Calculated properties

Formula & Symmetry & System & Functional & Remark & Result \\
\hline
YHfFe4 & F-43m & - & DFT (PBEsol) & - & mean density of states in a window of roughly ±0.4 eV centred on E$_{F}$ 0.826 states/eV per atom; spin polarization P close to the Fermi level -2.95 %; highest spin magnetic moment among all atomic sites 1.789 Bohr magnetons \\
rhombohedral HfZrC$_{2}$ & R-3m, No. 166 & neutral $\mathrm{Hf_{i}}$, 28-atom cell & DFT-LDA & - & mean density of states in a window of roughly ±0.4 eV centred on E$_{F}$ 0.248 states/eV per atom \\
monoclinic Ti$_{3}$CN$_{2}$ & C2/m, No. 12 & neutral $\mathrm{N_{C}}$, 30-atom cell & r2SCAN meta-GGA & - & mean density of states in a window of roughly ±0.4 eV centred on E$_{F}$ 0.345 states/eV per atom \\
face-centered cubic Li & - & - & DFT (PBEsol) & - & mean density of states in a window of roughly ±0.4 eV centred on E$_{F}$ 0.474 states/eV per atom \\
orthorhombic Hf$_{3}$Si$_{3}$P$_{8}$ & Imm2, No. 44 & - & DFT (PBEsol) & - & mean density of states in a window of roughly ±0.4 eV centred on E$_{F}$ 0.334 states/eV per atom \\
trigonal Ga$_{4}$B$_{2}$P$_{5}$Sb & P3m1, No. 156 & - & r2SCAN+D3(BJ)-ATM & - & mean density of states in a window of roughly ±0.4 eV centred on E$_{F}$ 0.095 states/eV per atom \\
ThAl4C4 & I4/m & Hg substituting for Al, 1 in 12 & DFT (PBEsol) & - & mean density of states in a window of roughly ±0.4 eV centred on E$_{F}$ 0.282 states/eV per atom \\
Z-phase NbCrN & - & $\mathrm{Bi_{Nb}}$, 12.5% Bi & rSCAN & - & mean density of states in a window of roughly ±0.4 eV centred on E$_{F}$ 0.412 states/eV per atom \\
tetragonal Ni$_{2}$B & I4/mcm, No. 140 & $\mathrm{Ga_{B}}$, 25% Ga & WC & - & mean density of states in a window of roughly ±0.4 eV centred on E$_{F}$ 0.714 states/eV per atom \\
monoclinic Mg$_{2}$ZnSi$_{2}$GeP$_{6}$ & Cm, No. 8 & - & revPBE+D3(BJ) & doubtful: the average over energy may be far from the value at the Fermi level itself, and can even change the other way & mean density of states in a window of roughly ±0.4 eV centred on E$_{F}$ 0.210 states/eV per atom \\
B2 ScRu & - & $\mathrm{Zr_{Sc}}$, 25% Zr & r2SCAN meta-GGA & - & mean density of states in a window of roughly ±0.4 eV centred on E$_{F}$ 0.615 states/eV per atom \\
AuBe5-type LuCu$_{5}$ & - & $\mathrm{Pt_{Cu}}$ (6-fold site), 1 in 20 & r2SCAN meta-GGA & - & mean density of states in a window of roughly ±0.4 eV centred on E$_{F}$ 0.444 states/eV per atom \\
cubic Ba$_{2}$CaOsO$_{6}$ & Fm-3m, No. 225 & $\mathrm{N_{O}}$, 8.33% N & DFT (PBEsol) & - & mean density of states in a window of roughly ±0.4 eV centred on E$_{F}$ 0.346 states/eV per atom; spin polarization P close to the Fermi level 31.90 %; net spin magnetization integrated over the cell 2.269 Bohr magnetons; highest spin magnetic moment among all atomic sites 0.981 Bohr magnetons \\
ordered In$_{0.25}$Ga$_{0.25}$Al$_{0.5}$Sb & P222 & Ti$_{Al}$ center (6-fold site), 1 in 8 & DFT (PBE) & - & mean density of states in a window of roughly ±0.4 eV centred on E$_{F}$ 0.438 states/eV per atom \\
trigonal Ba$_{3}$P & P-31m, No. 162 & $\mathrm{Sr_{Ba}}$, 1 in 18 & r2SCAN meta-GGA & - & mean density of states in a window of roughly ±0.4 eV centred on E$_{F}$ 1.061 states/eV per atom \\
TiZrN2 & P4/mmm & neutral N vacancy (next to 2 Ti and 4 Zr), 32-atom cell & r2SCAN meta-GGA & - & mean density of states in a window of roughly ±0.4 eV centred on E$_{F}$ 0.436 states/eV per atom \\
rutile-type CrO$_{2}$ & - & $\mathrm{Sc_{Cr}}$, 1 in 8 & SCAN & - & mean density of states in a window of roughly ±0.4 eV centred on E$_{F}$ 0.298 states/eV per atom; spin polarization P close to the Fermi level 99.90 %; net spin magnetization integrated over the cell 13 Bohr magnetons; highest spin magnetic moment among all atomic sites 2.268 Bohr magnetons \\
tetragonal CoNiAlIn & I4/mmm, No. 139 & - & revPBE & - & mean density of states in a window of roughly ±0.4 eV centred on E$_{F}$ 0.525 states/eV per atom; spin polarization P close to the Fermi level -0.11 %; highest spin magnetic moment among all atomic sites 0.639 Bohr magnetons \\
Hf3Zr2N5 & R-3m & - & r2SCAN meta-GGA & - & mean density of states in a window of roughly ±0.4 eV centred on E$_{F}$ 0.307 states/eV per atom \\
orthorhombic CoNi$_{3}$Si$_{8}$ & Pmmm, No. 47 & neutral $\mathrm{Co_{Si}}$ (next to 2 Co, 2 Ni and 6 Si), 24-atom cell & SCAN & - & mean density of states in a window of roughly ±0.4 eV centred on E$_{F}$ 0.290 states/eV per atom; spin polarization P close to the Fermi level -18.57 %; net spin magnetization integrated over the cell 2.376 Bohr magnetons; highest spin magnetic moment among all atomic sites 1.878 Bohr magnetons \\
trigonal Ge$_{3}$Si$_{3}$C$_{2}$ & P3m1, No. 156 & neutral $\mathrm{V_{C}}$ (next to 3 Ge and 1 Si), 32-atom cell & r2SCAN meta-GGA & - & mean density of states in a window of roughly ±0.4 eV centred on E$_{F}$ 0.136 states/eV per atom \\
orthorhombic NbSn$_{2}$ & Fddd, No. 70 & - & r2SCAN+rVV10 & - & mean density of states in a window of roughly ±0.4 eV centred on E$_{F}$ 0.502 states/eV per atom \\
permingeatite (Cu$_{3}$SbSe$_{4}$) & - & - & PBE+D3(BJ) & - & mean density of states in a window of roughly ±0.4 eV centred on E$_{F}$ 0.452 states/eV per atom \\
tetragonal Ba$_{2}$TiTaO$_{6}$ & P4/mmm, No. 123 & - & DFT (PBEsol) & - & mean density of states in a window of roughly ±0.4 eV centred on E$_{F}$ 0.218 states/eV per atom \\